chalcopyrite AgAlTe2, Ru_Ag defect, doped with 10% ruthenium by GGA-PBEsol => calculated widest gap near the Fermi level 0.404 eV, calculated gap between filled and empty levels 0.404 eV; vs measured: undoped AgAlTe2 (chalcopyrite, I-42d): band gap 2.27 eV (300 K)